{"formula": "rhombohedral Ga3AlP3As", "sg": "R3m", "case": "(11-20)-plane biaxial strain: -3%", "xc": "PET-OMat-S+D3(BJ) (machine-learned potential)", "elastic strain energy [meV atom⁻¹]": 20.09, "mean biaxial stress (tension positive) [GPa]": -5.225}
{"formula": "rhombohedral In3Ga2As5", "sg": "R3m", "case": "(11-20)-plane biaxial strain: -0.8%", "xc": "PET-OMat-S (machine-learned potential)", "elastic strain energy [meV atom⁻¹]": 1.159, "mean biaxial stress (tension positive) [GPa]": -0.851}
{"formula": "wurtzite beryllium monoxide", "sg": "P6_3mc", "case": "(0001)-plane biaxial strain: +1%", "xc": "DFT (PBE)", "elastic strain energy [meV atom⁻¹]": 3.938, "mean biaxial stress (tension positive) [GPa]": 6.841}
{"formula": "nickelous bromide", "case": "nanosheet, -2% in-plane uniaxial strain perpendicular to the shortest lattice vector", "xc": "PET-OMat-S (machine-learned potential)", "elastic strain energy [meV atom⁻¹]": 2.040, "uniaxial membrane stress (negative in compression) [N/m]": -0.843}
{"formula": "monoclinic Li4Cl3Br", "sg": "C2/m", "case": "(001) biaxial strain, ε_∥ = +3%, ε_⊥ = 0", "xc": "MACE-MPA-0 (machine-learned potential)", "elastic strain energy [meV atom⁻¹]": 7.121, "mean biaxial stress (tension positive) [GPa]": 1.871}
{"formula": "CsCl-type CuZr", "case": "under uniaxial strain of +1.6% in the [110] direction", "xc": "MACE-MPA-0 (machine-learned potential)", "elastic strain energy [meV atom⁻¹]": 1.130, "uniaxial normal stress (compression negative) [GPa]": 1.303}
{"formula": "rhombohedral Ga5As2Sb3", "sg": "R3m", "case": "+3% [0001] uniaxial strain, lateral dimensions fixed", "xc": "r²SCAN+D3(BJ)", "elastic strain energy [meV atom⁻¹]": 8.884, "uniaxial normal stress (compression negative) [GPa]": 3.542}
{"formula": "rhombohedral In2Ga2SSe3", "sg": "R3m", "case": "(0001) biaxial strain, ε_∥ = +1.6%, ε_⊥ = 0", "xc": "PET-OMAD-S+D3(BJ) (machine-learned potential)", "elastic strain energy [meV atom⁻¹]": 4.229, "mean biaxial stress (tension positive) [GPa]": 1.658}